NaLi2NpO4 (I-4m2) by r²SCAN+U → mean Bader charge (Na) 0.85 e, mean Bader charge (Li) 0.91 e, mean Bader charge (Np) 2.60 e, mean Bader charge (O) -1.32 e